We ran WC on Mg2HfTiO6 (R3) (remark: doubtful: it includes the strain energy of another functional's geometry) and found that its ΔE_mix vs. R-3 MgTiO3 and R-3 MgHfO3 is 4.555 meV per atom.